Calculated properties

formula	symmetry	system	method	result
tetragonal Zr3Te	I-4	wavelength: 633, thickness: 10	r²SCAN	b* 4; chroma 4; α_sol (flat surface) 43 %; T_vis (daylight, 10 nm thick film) 22 %; width of the hyperbolic energy window 0.00 eV; polarization-dependent reflectance difference (633 nm) 0 points
tetragonal Nb2Se	P4/nmm	-	linear response in r2SCAN	λ_e-ph 0.92